crystal & space group & system & method & result \\
\hline
Al5PtPd2 intermetallic & I4/mmm, no. 139 & lattice fixed to that of Al5PtNi2 & EAM (force field) & elastic tensor component C44 71.50 GPa; Poisson's ratio ν_H in the Hill approximation 0.360; polycrystalline longitudinal sound velocity 5.657 km s⁻¹; aggregate shear-wave velocity V_S 2.649 km s⁻¹; elastic-constant Debye temperature T_D 362.9 K \\
barium strontium cobalt phosphide BaSrCo4P8 & P4/mmm, no. 123 & biaxially strained by +1% in the (001) plane & DFT (r2SCAN) & N(E) within ~0.4 eV of E_F 0.542 states/eV per atom; avg. in-plane stress (+ = tension) 2.144 GPa \\
Pd3Cu3Sn2 intermetallic & Pmmm, no. 47 & - & DFT (PBEsol) & formation energy -0.30 eV/atom \\
D019 MoCo3 & - & biaxially strained by -0.5% in the (0001) plane & DFT (PBEsol) & magnetic moment 0.19 μB/atom \\